First-principles data

We ran r2SCAN+rVV10 on Hf2OSe3 (space group #11) and found that its formation enthalpy is -2.02 eV/atom. We ran r2SCAN+U+rVV10 on AlCrF5 (space group C2/m) and found that its calculated minimum vertical gap between the valence and conduction bands is 2.53 eV. We ran GGA-PBE on RbGaS2 (space group #15) and found that its cell volume per atom is 30.7 A^3/atom. We ran optB86b-vdW on SbCl5 (antimony(V) chloride) (space group #194) and found that its calculated bandgap is 1.33 eV. When Eu3Be3AsP2 (space group #189) is calculated with r²SCAN (remark: metallic, and in good metals electrons carry most of the heat), the average sound velocity vm is 3.46 km s⁻¹, the maximum sound velocity over all directions is 5.35 km s⁻¹, the minimum acoustic velocity v_min over all propagation directions is 2.78 km s⁻¹, the polycrystalline specific acoustic impedance ρv_L is 31.0 MRayl and the Cahill–Watson–Pohl κL,min at T = 300 K is 0.82 W/mK. We ran HSE on TlCu2TaS4 (space group #40) and found that its calculated minimum vertical gap between the valence and conduction bands is 2.78 eV. We ran r2SCAN+U on LiCoGe2O6 (space group P1) and found that its calculated minimum vertical gap between the valence and conduction bands is 1.89 eV. We ran r²SCAN on Ca3La2Fe3O12 (space group P-1) and found that its largest atom-resolved magnetic moment is 3.04 μ_B, its spontaneous magnetization is 0.00 T and its E(lowest non-FM order) − E(FM) is -21 meV per magnetic atom. We ran r2SCAN+rVV10 on BiPdO2Br (space group #107) and found that its cell volume per atom is 17.8 A^3/atom. When NiBO3 (space group #63) is calculated with r2SCAN+U, the transport spin polarization for the optimal current direction is 0.0 %, the maximum altermagnetic spin splitting is 0.00 eV, the average altermagnetic spin splitting is 0.000 eV and the energy of the lowest non-altermagnetic order relative to the lowest altermagnetic order is -308.3 meV per magnetic atom. We ran r²SCAN on ZnCN2 (zinc carbodiimide) (space group #122) and found that its formation enthalpy is -0.15 eV/atom. We ran r²SCAN on BaPbTc2O6 (space group #26) and found that its formation enthalpy is -1.95 eV/atom.